Within r2SCAN+rVV10, Ca on Al's site in Al2SbAs (space group P-4m2) (an ordered alloy) (remark: this charge state isn't settled) is found to have a nearest-neighbour distance d$_{NN}$ of Ca (neighbour: As), charge 0 of 2.75 angstrom and a Ca off-site displacement, q = 0 of 0.54 angstrom.